First-principles data

With DD-r²SCAN, we obtain for a H interstitial defect in 4H-SiC (ground-state configuration in each charge state) (remark: not checked against measurements) a lowest principal value of the force dipole tensor at defect charge q = +1, Fermi level at the top of the valence band (positive when it dilates the crystal) of -0.2 eV, an intermediate principal value of the force dipole tensor (elastic dipole, positive for dilation of the crystal) in the +1 charge state, EF at the valence band top of 1.8 eV and a largest principal elastic dipole component, q = +1, Fermi level referenced to and set at the VBM (positive sign for lattice dilation) of 7.1 eV.
With HSE06, we obtain for an O–O defect pair (Oᵢ–Oᵢ) in InGaZnO₄ (P2/m, monoclinic) (cation-ordered supercell, global-minimum configuration found per charge state) (remark: not checked against measurements) a lowest principal value of the force dipole tensor at defect charge q = -2, Fermi level at the top of the valence band (positive when it dilates the crystal) of 11.4 eV, an intermediate principal value of the force dipole tensor (elastic dipole, positive for dilation of the crystal) in the -2 charge state, EF at the valence band top of 22.5 eV and a largest principal elastic dipole component, q = -2, Fermi level referenced to and set at the VBM (positive sign for lattice dilation) of 24.0 eV.
Calculations on a Cl interstitial defect in C (Fd3̄m, cubic) (minimum-energy geometry along the jump path) with r2SCAN (remark: this method missed its lab check) yield a lowest principal value of the force dipole tensor at defect charge q = -1, Fermi level at the top of the valence band (positive when it dilates the crystal) of 17.6 eV, an intermediate principal value of the force dipole tensor (elastic dipole, positive for dilation of the crystal) in the -1 charge state, EF at the valence band top of 70.8 eV and a largest principal elastic dipole component, q = -1, Fermi level referenced to and set at the VBM (positive sign for lattice dilation) of 71.0 eV.
Calculations on a C–F defect pair (C_Al–F_O) in α-Al₂O₃ (R3̄c, rhombohedral) (ground-state configuration in each charge state) with HSE06 (remark: the supercell may bias an open shell's anisotropy; not checked against measurements) yield a lowest principal value of the force dipole tensor at defect charge q = +1, Fermi level at the top of the valence band (positive when it dilates the crystal) of -8.4 eV, an intermediate principal value of the force dipole tensor (elastic dipole, positive for dilation of the crystal) in the +1 charge state, EF at the valence band top of -7.2 eV and a largest principal elastic dipole component, q = +1, Fermi level referenced to and set at the VBM (positive sign for lattice dilation) of 14.7 eV.
With r2SCAN, we obtain for Si on Hf's site next to a vacancy of O in monoclinic HfO2 (P21/c) (in its lowest form at each charge) (remark: the supercell may bias an open shell's anisotropy; not checked against measurements) a lowest principal value of the force dipole tensor at defect charge q = -1, Fermi level at the top of the valence band (positive when it dilates the crystal) of -2.6 eV, an intermediate principal value of the force dipole tensor (elastic dipole, positive for dilation of the crystal) in the -1 charge state, EF at the valence band top of 3.6 eV and a largest principal elastic dipole component, q = -1, Fermi level referenced to and set at the VBM (positive sign for lattice dilation) of 9.0 eV.
Calculations on S on O's site next to a vacancy of O in monoclinic ZrO2 (P21/c) (in the lowest form on its migration path) with r2SCAN (remark: a rival form or path lies close; not checked against measurements) yield a lowest principal value of the force dipole tensor at defect charge q = +2, Fermi level at the top of the valence band (positive when it dilates the crystal) of 6.9 eV, an intermediate principal value of the force dipole tensor (elastic dipole, positive for dilation of the crystal) in the +2 charge state, EF at the valence band top of 11.1 eV and a largest principal elastic dipole component, q = +2, Fermi level referenced to and set at the VBM (positive sign for lattice dilation) of 15.7 eV.
With DD-r²SCAN, we obtain for Sr at the Al position in 2H-AlN (ground-state configuration in each charge state) (remark: not checked against measurements) a lowest principal value of the force dipole tensor at defect charge q = -1, Fermi level at the top of the valence band (positive when it dilates the crystal) of 14.6 eV, an intermediate principal value of the force dipole tensor (elastic dipole, positive for dilation of the crystal) in the -1 charge state, EF at the valence band top of 28.4 eV and a largest principal elastic dipole component, q = -1, Fermi level referenced to and set at the VBM (positive sign for lattice dilation) of 28.4 eV.
Calculations on Mg on Si's site next to a vacancy of O in α-quartz SiO2 (P3221) (in its lowest form at each charge) with HSE06 (remark: the supercell may bias an open shell's anisotropy; not checked against measurements) yield a lowest principal value of the force dipole tensor at defect charge q = -1, Fermi level at the top of the valence band (positive when it dilates the crystal) of 0.0 eV, an intermediate principal value of the force dipole tensor (elastic dipole, positive for dilation of the crystal) in the -1 charge state, EF at the valence band top of 2.9 eV and a largest principal elastic dipole component, q = -1, Fermi level referenced to and set at the VBM (positive sign for lattice dilation) of 8.2 eV.
Calculations on a vacancy–vacancy defect pair (v_O–v_O) in rock-salt MgO (ground-state configuration in each charge state) with DD-r²SCAN (remark: the pair may not be bound; a doubtful electronic state; not checked against measurements) yield a lowest principal value of the force dipole tensor at defect charge q = +2, Fermi level at the top of the valence band (positive when it dilates the crystal) of 6.7 eV, an intermediate principal value of the force dipole tensor (elastic dipole, positive for dilation of the crystal) in the +2 charge state, EF at the valence band top of 7.3 eV and a largest principal elastic dipole component, q = +2, Fermi level referenced to and set at the VBM (positive sign for lattice dilation) of 7.9 eV.
With PBEsol, we obtain for a S interstitial defect in β-Ga₂O₃ (minimum-energy geometry along the jump path) (remark: a rival form or path lies close; not checked against measurements) a lowest principal value of the force dipole tensor at defect charge q = 0 (positive when it dilates the crystal) of 17.6 eV, a second-largest principal component of the elastic dipole tensor for charge state 0 (positive if the defect expands the lattice) of 19.9 eV and a P1 in the 0 charge state (elastic dipole principal values ordered P1 ≥ P2 ≥ P3, positive for dilatation of the crystal) of 27.7 eV.
With DD-r²SCAN, we obtain for a C–Cr defect pair (C_Si–Crᵢ) in diamond cubic Si (ground-state configuration in each charge state) a lowest principal value of the force dipole tensor at defect charge q = 0 (positive when it dilates the crystal) of -12.6 eV, a second-largest principal component of the elastic dipole tensor for charge state 0 (positive if the defect expands the lattice) of -10.2 eV and a P1 in the 0 charge state (elastic dipole principal values ordered P1 ≥ P2 ≥ P3, positive for dilatation of the crystal) of 8.0 eV.